Computed values

amorphous (HfO2)0.482(SiO2)0.314(ZrO2)0.157(Y2O3)0.047
functional: r2SCAN with HSE06's shift
remark: a learned potential made the glass
computed optical band gap Eg from the Tauc plot: 5.642 eV
index of refraction at 633 nm: 1.910